[r²SCANh+D4] lanthanum oxide (La₂O₃) (#191), started as P-62m: theoretical Eg (direct) = 3.159 eV [lab value: La2O3 (C-form, Ia-3): optical gap 5.6 eV (film, onset of strong absorption, UV absorption edge)]
[WC] CrFeAs2 (P-3m1), +1.5% biaxial strain in the (0001) plane: magnetic moment per atom = 0.62 μB per atom
[DFT-r2SCAN] AlIn₃N₄ (#156): electron effective mass = 0.09 m_e
[DFT-PBE] Sb₂Se₂Te, free-standing 2D crystal (remark: without LO-TO splitting): ω_max(Γ) = 190 cm-1
[DFT-r2SCAN] MoWN₂ (#44), +1.6% biaxial strain in the (010) plane, other dimensions held: average nearest-neighbor distance ⟨dNN⟩ = 2.176 Å, shortest Mo–X distance (X in the first shell) = 2.178 Å, maximum first-shell bond length around molybdenum = 2.243 Å
[PBEsol+U] SnHfPb₂O₆ (#107), on the lattice of Pb2HfTiO6: electron effective mass = 0.29 m_e
[DFT-PBEsol] Zn₂Hg₂S₃Se (#156): volume per atom = 23.1 Å³ per atom
[PBE+D3(BJ)] BeCl2 (P-3m1), +0.8% uniaxial strain along [1-100]: theoretical energy gap = 5.79 eV